First-principles data

Crystal  Symmetry  Case  experiment  Functional  Remark  Result
RuCu  R-3m  (10-10) surface, 6.0 Å film  -  GGA-PBE  doubtful  density of states within about 0.2 eV of the Fermi level 1.306 states/eV per atom
hexagonal Ru2 Zr1(10-10) surface  P63/mmc  slab thickness = 4.4 Å  -  GGA-PBEsol  -  density of states within about 0.2 eV of the Fermi level 1.440 states/eV per atom
trigonal Ge3 Sn1(11-20) surface  P3m1  4.2-Å-thick slab passivated with hydrogen  -  GGA-PBE  -  electron affinity 2.80 eV
orthorhombic Sb2 Se3  Pnma  nanosheet, 1 ML  Sb2 Se3 (Pnma): electron affinity 4.15 eV  r²SCAN+D4  -  electron affinity 4.30 eV
KMgBi  P4/nmm  (100) surface, 4.9 Å film  -  HSE06@PBE  -  electron affinity 2.12 eV
hexagonal WSi2  P6222  neutral Si vacancy, 27-atom cell  -  GGA-PBEsol  -  mean outward shift of the defect site's first shell of neighbours -0.043 Å; largest shift of a host atom 0.192 Å
monoclinic As1 O7 P1 Si1  P21  -  -  GGA-PBEsol  -  formation energy -1.97 eV per atom
ScZrGa2Ge2  Amm2  -  -  r²SCAN  -  lattice constant a 3.967 Å; lattice constant b 3.892 Å; lattice constant c 13.90 Å; density 6.514 g/cm³; mean distance to the nearest neighbour 2.792 Å; shortest distance between two atoms 2.779 Å
Mn1 P2 S6 Sn1  -  nanosheet  -  r²SCAN  -  hole mass (harmonic mean over directions) 0.650 m_e; largest spin moment on one atom 4.300 μB
tetragonal As1 Cl1 Fe2  P4mm  nanosheet, 1 ML  -  LDA  doubtful: it includes the strain energy of another functional's geometry  formation energy -0.04 eV per atom
trigonal Al1 In2 N3  P3m1  silicon replacing aluminum, 1 out of 4  -  vdW-DF-C09  doubtful: it includes the strain energy of another functional's geometry  substitution energy 1.53 eV
MoGeSi  I4mm  -  -  GGA-PBE  without LO-TO splitting  highest zone-center phonon 348 cm⁻¹